formula & symmetry & method & remark & formation energy per atom [eV per atom] \\
\hline
CsRbLi$_2$Hg$_2$Se$_4$ & No. 35 & GGA-PBEsol & - & -0.87 \\
BaZnAgSnGe & Imm2 & GGA-PBEsol & - & -0.42 \\
ordered Hf$_{0.5}$Zr$_{1.5}$Pd & No. 99 & HSE & - & -0.57 \\
zirconium tantalum vanadium silicide ZrTa$_2$VSi$_2$ & No. 8 & LDA & doubtful: it includes the strain energy of another functional's geometry & -0.53 \\
niobium carbide Nb$_3$C$_2$ & No. 160 & HSE & doubtful: it includes the strain energy of another functional's geometry & -0.62 \\
Sn$_7$Ge$_3$PbSi & No. 156 & PET-MAD-S 1.6 (machine-learned potential) & - & 0.10 \\
PtBiS & P213 & SCAN & - & -0.36 \\
MgLuCu$_3$Ag intermetallic & No. 160 & GGA-PBEsol & - & -0.21 \\
K$_3$SbTe$_4$ & No. 217 & PET-OMat-S (machine-learned potential) & - & -0.67 \\
indium gallium aluminum antimonide InGa$_4$AlSb$_6$ & No. 156 & r²SCAN & - & -0.23 \\
CaZn2Ag2 & I4/mmm & MS2 & doubtful: it includes the strain energy of another functional's geometry & -0.17 \\
scandium yttrium gallium oxide Sc$_6$YGaO$_{12}$ & No. 148 & LDA & doubtful: it includes the strain energy of another functional's geometry & -3.69 \\
TiAgAl6 & P4/mmm & HSE & - & -0.13 \\
Ba$_4$Cu$_3$Au intermetallic & No. 187 & HSE & - & -0.23 \\
Y3Sc2InN6 & P3m1 & GGA-PBEsol & - & -1.54 \\
BePbZnCdS4 & I-4 & PET-OMat-S (machine-learned potential) & - & -0.67 \\
V$_3$Mn$_6$AlGa$_2$ intermetallic & No. 71 & SevenNet-0 (machine-learned potential) & - & -0.27 \\
sodium yttrium indium oxide Na$_2$YInO$_4$ & No. 10 & r2SCAN+D3(BJ) & - & -2.49 \\
VTiRh$_6$ intermetallic & No. 123 & r2SCAN+SOC & - & -0.55 \\
BaSiF & No. 166 & SevenNet-l3i5 (machine-learned potential) & - & -2.06 \\
CuAgCa2As2 & P-6m2 & GGA-PBEsol & - & -0.76 \\
Sr$_2$Zn$_3$Al intermetallic & No. 8 & GGA-PBEsol & - & -0.22 \\
MnTlAl$_2$ intermetallic & No. 139 & PET-OMat-S (machine-learned potential) & not the ground state & 0.24 \\
MgCd$_6$Se$_5$Te$_2$ & No. 160 & MACE-MPA-0 (machine-learned potential) & - & -0.65 \\